Computed values

Crystal	Case	Functional	Remark	Result
hydroxylated rutile SnO2 (110) slab with 4.7 terminal OH/nm² and 4.7 bridging OH/nm²	reaction O-H* + Hf(NMe2)4 → O-Hf(NMe2)3* + HNMe2 (Hf(NMe2)4 = tetrakis(dimethylamido)hafnium) at a full inhibitor layer of (dimethylamino)trimethylsilane (bound by SiMe3(NMe2) + H* → SiC3H9* + C2H7N; 2.3 per nm²), simulation cell cross-section 1.29 nm²	r²SCAN+rVV10	not checked against measurements; from a constrained structure, not a true saddle; may be too low, as electrons probably enter the slab's coarsely sampled conduction band; sensitive to the slab's thickness	transition-state energy (relative to the separated reactants) 1.59 eV; activation barrier (from the adsorbed state) 2.18 eV
bare W(110) slab	reaction WF6 → WF5* + F* at a full inhibitor layer of acetic acid (bound by AcOH → C2H3O2* + ½ H2; 7.4 per nm²), less one molecule per cell,, simulation cell cross-section 1.48 nm²	optB88-vdW//r²SCAN+rVV10	not checked against measurements; from a constrained structure, not a true saddle; the inhibitors move aside, over an unknown barrier	transition-state energy (relative to the separated reactants) 1.19 eV; shift of the transition-state energy by the inhibitor (inhibited less uninhibited surface, each at its best site) 2.84 eV
a-HfO2 with an OH site density of 6.7 sites/nm²	reaction O-H* + Hf(NMe2)4 → O-Hf(NMe2)3* + HNMe2 (Hf(NMe2)4 = tetrakis(dimethylamido)hafnium) at a full inhibitor layer of (3-aminopropyl)triethoxysilane (bound by APTES + H* → SiC7H18NO2* + C2H6O; 1.7 per nm²), simulation cell cross-section 1.19 nm²	r²SCAN+rVV10	not checked against measurements; from a constrained structure, not a true saddle; one patch of a glass that a learned potential made; the true top may be higher	transition-state energy (relative to the separated reactants) 0.60 eV; activation barrier (from the adsorbed state) 1.52 eV
bare CoSi2(111), ending in a Si-Co-Si trilayer	reaction Ru(tmm)(CO)3 → Ru(tmm)(CO)2* + CO* (with further changes of bonds; Ru(tmm)(CO)3 = tricarbonyl(trimethylenemethane)ruthenium), 1.10 nm² cell, gas at 10 Pa	transition-state theory on r²SCAN+rVV10	this method missed its lab check on sticking probabilities; a higher saddle may lie on the way; a lower path may exist; a lower, reacted state exists; includes a rearrangement of the surface; the adsorbed molecule has a nearly broken bond	Arrhenius activation energy of the reaction from the adsorbed state (250 °C) 1.18 eV; log10 of the prefactor of the reaction from the adsorbed state in s⁻¹ (250 °C) 13.5; log10 of the rate constant of the reaction from the adsorbed state in s⁻¹ (250 °C) 2.1; log10 of the forward rate per site in s⁻¹, ignoring the reverse reaction (250 °C) 2.1
a-WO3 surface (4.1 OH nm⁻²) representing the native oxide of tungsten	reaction Ru(PhEt)(Et-chd) → Ru(PhEt)* + Et-chd (Ru(PhEt)(Et-chd) = (1-ethyl-1,4-cyclohexadiene)(ethylbenzene)ruthenium), 1.46 nm² surface unit cell, gas-phase pressure of 10 Pa	transition-state theory on rev-vdW-DF2//r²SCAN+rVV10	this method missed its lab check on sticking probabilities; a lower path may exist; an electron probably moves on adsorption; an upper limit; crowded by its periodic images; from a constrained structure, not a true saddle; its electronic state is in doubt; one patch of a glass that a learned potential made; the adsorbed molecule is an ion; with estimated vibrations	log10 of the net rate per site in s⁻¹, ignoring competing reactions (150 °C) -3.3; log10 of the net rate per site in s⁻¹, ignoring competing reactions (250 °C) -3.0; log10 of the net rate per site in s⁻¹, ignoring competing reactions (350 °C) -2.8; log10 of the net rate per site in s⁻¹, ignoring competing reactions (450 °C) -2.6
bare TiN(100)	reaction Mo(CO)6 → Mo(CO)5* + CO* at a full inhibitor layer of thiophene (bound by thiophene → C4H3S* + ½ H2; 3.9 per nm²), 1.78 nm² cell, gas at 10 Pa	transition-state theory on optB88-vdW//r²SCAN+rVV10	not checked against measurements; from a constrained structure, not a true saddle; its electronic state is in doubt; the final products' energy is unknown; the inhibitors move aside, over an unknown barrier; with estimated vibrations	log10 of the net rate per site in s⁻¹, ignoring competing reactions (150 °C) -26.5; log10 of the net rate per site in s⁻¹, ignoring competing reactions (250 °C) -21.8; log10 of the net rate per site in s⁻¹, ignoring competing reactions (350 °C) -18.6
Si(100)-(2×1), with one H on each dimer atom, carrying the product of Si-H* + Ru(C6H6)(chd) → Si-Ru(C6H6)(chd·H)*	reaction Ru(C6H6)(chd·H)* + H2 → RuH(C6H6)* + chd·H2, 1.18 nm² cell, gas at 10 Pa	transition-state theory on ωB97M-V//r²SCAN+rVV10	not checked against measurements; a higher saddle may lie on the way; a lower path may exist; the saddle covers only part of the step	log10 of the rate constant of the reaction from the adsorbed state in s⁻¹ (250 °C) -0.2
amorphous MoO3 surface bearing 4.1 OH groups per square nanometer, a model of the native oxide on Mo metal	reaction Ru(tmm)(CO)3 → Ru(tmm)(CO)2* + CO (Ru(tmm)(CO)3 = tricarbonyl(trimethylenemethane)ruthenium) at a full inhibitor layer of aniline (bound by aniline + OH* → C6H6N* + H2O; 2.7 per nm²), simulation cell cross-section 1.46 nm²	HSE06-D3(BJ)//r²SCAN+rVV10	not checked against measurements; one patch of a glass that a learned potential made	reaction energy (from the separated reactants to the adsorbed products) 0.54 eV